Simulation summary

kyanite (Al2SiO5) (P-1, triclinic), Zn interstitial (Zn_i) by the study of a defect (r²SCAN, against HSE06's band edges) => E_form (mid-gap Fermi level, growth conditions favoring the defect) 3.62 eV, interstitial formation energy at mid-gap (elemental reference) 3.62 eV
ordered Mg0.5Hg0.5Te (R3m, rhombohedral), Zn interstitial (Zn_i) by the study of a defect (r²SCAN+rVV10, against HSE06's band edges) => E_form (mid-gap Fermi level, growth conditions favoring the defect) 0.95 eV, interstitial formation energy at mid-gap (elemental reference) 0.20 eV
ZnCN2 (I-42d, tetragonal), Li interstitial (Li_i) by the study of a defect (r²SCAN, against HSE06's band edges, with one trapped carrier's self-interaction removed) => E_form (mid-gap Fermi level, growth conditions favoring the defect) 0.69 eV, interstitial formation energy at mid-gap (elemental reference) -0.92 eV
Si, substitutional vanadium atom by the study of a defect (r²SCAN, against HSE06's band edges) => E_form (mid-gap Fermi level, growth conditions favoring the defect) 3.93 eV
ordered Cd0.5Zn0.5S (P-4m2, tetragonal), substitutional Ag impurity at the Cd site (Ag_Cd) by the study of a defect (r²SCAN, against HSE06's band edges, with one trapped carrier's self-interaction removed) => E_form (mid-gap Fermi level, growth conditions favoring the defect) 0.37 eV
wurtzite CdTe (P63mc), Si on Te's site by the study of a defect (r²SCAN+rVV10, against HSE06's band edges) => E_form (mid-gap Fermi level, growth conditions favoring the defect) 2.41 eV
MgGeAs2 (I-42d), Ni on Ge's site by the study of a defect (r²SCAN, against HSE06's band edges) => E_form (mid-gap Fermi level, growth conditions favoring the defect) 1.94 eV
perovskite YGaO3, Al interstitial (Al_i) by the study of a defect (r²SCAN, against HSE06's band edges) => E_form (mid-gap Fermi level, growth conditions favoring the defect) 3.38 eV, interstitial formation energy at mid-gap (elemental reference) 0.28 eV